DFT results

Calculations on the complex formed by Ta incorporated on the Zr sublattice and Sr incorporated on the Zr sublattice in baddeleyite (zirconium oxide) (charge -2, spin 1/2, about C1 symmetry, nucleus: Zr with 7 O at 2.06 to 2.27 Å, 3.42 Å from the atom with the most spin) with DD-PBE0 on HSE06 geometries (remark: hardly checked against measurements for such a metal; the isotropic part is numerically unsure by about 3 MHz; the isotropic part lacks core polarization) yield a ⁹¹Zr isotropic hyperfine coupling constant of -11.4 MHz.